Calculated properties

compound	symmetry	method	remark	E_form [eV/atom]
Ge2S2SeTe	P3m1	r2SCAN+rVV10	-	-0.16
HfNi2Si2	I4/mmm, No. 139	PBEsol	-	-0.83
ScAgSn	P-6m2, No. 187	r2SCAN	-	-0.44
RbAuS2	P4/mbm, No. 127	vdW-DF	doubtful: it includes the strain energy of another functional's geometry	-0.69
TaTiC	Cm	SCAN+rVV10	-	-0.64
Cs4H3Br	Pmmm	r2SCAN+D4	-	-0.73
LaZnGe	Imma, No. 74	PBEsol	-	-0.62
Mo6GeSi	Pm-3	rev-vdW-DF2	-	-0.23
Mg2Si3	Pnnm, No. 58	TPSS	-	0.25
Pb2SnS2Te	P3m1, No. 156	PBEsol	-	-0.45
BaMgAu	P4/nmm	r2SCAN+rVV10	-	-0.57
SnSiAs2	I-42d, No. 122	AM05	-	0.09
In5Al2As7	R3m, No. 160	PET-OMat-S (machine-learned potential)	-	-0.28
MgBe5S2Te4	P3m1, No. 156	HSE06	-	-0.65
Mg2Au3Sb	P-3m1	vdW-DF-cx	-	-0.36
Mg6ZrSn	Amm2, No. 38	r2SCAN	-	-0.05